Crystal  Space group  System  Method  Result
Nb$_{16}$Si$_{15}$B  Cmm2  -  a learned potential, on a structure that the potential relaxed and DFT didn't  MLIP-relaxed volume (no DFT relaxation) 14.97 A^3/atom; energy of formation ΔE$_f$ from a machine-learned interatomic potential at the geometry optimized with that potential rather than DFT -0.578 eV/atom; ΔE$_{MLIP}$ vs. competing phases (MLIP-relaxed, not DFT-relaxed) 85 meV per atom
Ge5O(AsO4)6  R-3  -  hybrid DFT (HSE06)  calculated bandgap energy 4.81 eV
Ba3Si4C6  P6/mmm  dilute O solute  DFT (r2SCAN)  E$_{sol}$(O_C) 2.42 eV; C-site substitutional solution enthalpy of O at solute saturation 7.73 eV; ΔV per O-for-C substitution 0.9 Å^3
Ni$_{11}$Ge$_3$Si$_3$  Pmn2$_1$  -  DFT (r2SCAN)  B$_0$ 187 GPa